Simulation summary

VP4 in C2/m / PBEsol+DMFT / maximum long-time d-shell magnetic moment in the paramagnetic phase: 0.474 Bohr magnetons / maximum instantaneous local moment of a d shell: 1.897 Bohr magnetons / quasiparticle mass enhancement 1/Z: 1.465
Au3Mn2 in I4/mmm / PBEsol+DMFT (remark: not the ground state) / maximum long-time d-shell magnetic moment in the paramagnetic phase: 3.835 Bohr magnetons / maximum instantaneous local moment of a d shell: 3.928 Bohr magnetons
MnSb2 in Pnnm / PBEsol+DMFT / maximum long-time d-shell magnetic moment in the paramagnetic phase: 1.825 Bohr magnetons / maximum instantaneous local moment of a d shell: 2.508 Bohr magnetons / quasiparticle mass enhancement 1/Z: 3.781
Mn3FeNi2 in P4/mmm / PBEsol+DMFT / maximum long-time d-shell magnetic moment in the paramagnetic phase: 3.499 Bohr magnetons / maximum instantaneous local moment of a d shell: 3.662 Bohr magnetons
Mg2RuSn in P63/mmc / PBEsol+DMFT / maximum long-time d-shell magnetic moment in the paramagnetic phase: 0.096 Bohr magnetons / maximum instantaneous local moment of a d shell: 1.349 Bohr magnetons / quasiparticle mass enhancement 1/Z: 1.111
NiGeSb in R-3m, using the NiSnSb cell parameters / PBEsol+DMFT / maximum long-time d-shell magnetic moment in the paramagnetic phase: 0.067 Bohr magnetons / maximum instantaneous local moment of a d shell: 0.994 Bohr magnetons / quasiparticle mass enhancement 1/Z: 1.191
MnSi4 in Im-3m, using the MnGe4 cell parameters / PBEsol+DMFT / maximum long-time d-shell magnetic moment in the paramagnetic phase: 1.502 Bohr magnetons / maximum instantaneous local moment of a d shell: 2.320 Bohr magnetons / quasiparticle mass enhancement 1/Z: 2.926
V4CN in C2/m, on the lattice of Ta4CN / PBEsol+DMFT / maximum long-time d-shell magnetic moment in the paramagnetic phase: 0.324 Bohr magnetons / maximum instantaneous local moment of a d shell: 1.936 Bohr magnetons / quasiparticle mass enhancement 1/Z: 1.448
Ag2AuTlTiSe4 in P-42m / PBEsol+DMFT / maximum long-time d-shell magnetic moment in the paramagnetic phase: 0.032 Bohr magnetons / maximum instantaneous local moment of a d shell: 1.521 Bohr magnetons
TiAg2In in P2/m / PBEsol+DMFT / maximum long-time d-shell magnetic moment in the paramagnetic phase: 0.459 Bohr magnetons / maximum instantaneous local moment of a d shell: 1.753 Bohr magnetons / quasiparticle mass enhancement 1/Z: 1.353
Sr2Li2CoO2S2 in I4/mmm, -0.75% [001] uniaxial strain / PBEsol+DMFT / maximum long-time d-shell magnetic moment in the paramagnetic phase: 2.801 Bohr magnetons / maximum instantaneous local moment of a d shell: 2.846 Bohr magnetons
LiZrRhGe in F-43m / PBEsol+DMFT / maximum long-time d-shell magnetic moment in the paramagnetic phase: 0.036 Bohr magnetons / maximum instantaneous local moment of a d shell: 1.206 Bohr magnetons
L21 TiCo2Al, +1% [110] uniaxial strain / PBEsol+DMFT / maximum long-time d-shell magnetic moment in the paramagnetic phase: 0.358 Bohr magnetons / maximum instantaneous local moment of a d shell: 1.582 Bohr magnetons / quasiparticle mass enhancement 1/Z: 1.682
LiSrCuCl5F in P1 / PBEsol+DMFT / maximum long-time d-shell magnetic moment in the paramagnetic phase: 0.743 Bohr magnetons / maximum instantaneous local moment of a d shell: 0.992 Bohr magnetons
ZrRuAu2 in P4/mmm / PBEsol+DMFT / maximum long-time d-shell magnetic moment in the paramagnetic phase: 0.032 Bohr magnetons / maximum instantaneous local moment of a d shell: 1.470 Bohr magnetons / quasiparticle mass enhancement 1/Z: 1.024
Cu3Co4Ge2 in P-3m1 / PBEsol+DMFT / maximum long-time d-shell magnetic moment in the paramagnetic phase: 0.544 Bohr magnetons / maximum instantaneous local moment of a d shell: 1.464 Bohr magnetons / quasiparticle mass enhancement 1/Z: 1.811